compound & space group & theory & result \\
\hline
V-Rh-Au compound V2Rh2Au & P4/mbm, #127 & DFT-r2SCAN & absolute value of the spin moment μ_S at the V site (SOC included) 0.94 Bohr magnetons \\
manganese neptunium bromide MnNpBr5 & C2/c, #15 & r²SCAN+U & absolute value of the spin moment μ_S at the Mn site (SOC included) 4.45 Bohr magnetons; absolute value of the spin moment μ_S at the Np site (SOC included) 3.67 Bohr magnetons; total spin magnetization with SOC 8.88 μB per formula unit \\
Hf-V-Sn compound HfVSn & P4/nmm, #129 & DFT-r2SCAN & absolute value of the spin moment μ_S at the V site (SOC included) 1.61 Bohr magnetons \\
Na6MnI2Br6 & Fm-3m, #225 & r²SCAN+U+rVV10 & absolute value of the spin moment μ_S at the Mn site (SOC included) 4.60 Bohr magnetons \\
K4U3TiS8 & R-3m & r²SCAN+rVV10 & absolute value of the spin moment μ_S at the U site (SOC included) 2.23 Bohr magnetons; absolute value of the spin moment μ_S at the Ti site (SOC included) 1.34 Bohr magnetons \\
Mn-Ag-Au compound MnAgAu2 & I-4m2, #119 & DFT-r2SCAN & absolute value of the spin moment μ_S at the Mn site (SOC included) 4.33 Bohr magnetons \\
TiTaZn4 & Pmmm & DFT-r2SCAN & absolute value of the spin moment μ_S at the Ti site (SOC included) 0.43 Bohr magnetons \\
barium titanium iridium oxide Ba2Ti3Ir4O18 & P21/c, #14 & DFT-r2SCAN & absolute value of the spin moment μ_S at the Ir site (SOC included) 0.38 Bohr magnetons \\
Pa2PBr2 & C2/m, #12 & r²SCAN+rVV10 & absolute value of the spin moment μ_S at the Pa site (SOC included) 0.53 Bohr magnetons \\
Tl2FeSbO6 & P1 & r²SCAN+U & absolute value of the spin moment μ_S at the Fe site (SOC included) 3.44 Bohr magnetons \\
strontium uranium plutonium nitride Sr3U2PuN6 & C2/m, #12 & DFT-r2SCAN & absolute value of the spin moment μ_S at the U site (SOC included) 1.01 Bohr magnetons; absolute value of the spin moment μ_S at the Pu site (SOC included) 4.12 Bohr magnetons; total spin magnetization with SOC 7.51 μB per formula unit \\
calcium titanium osmium oxide CaTiOsO6 & C2, #5 & DFT-r2SCAN & absolute value of the spin moment μ_S at the Os site (SOC included) 0.78 Bohr magnetons \\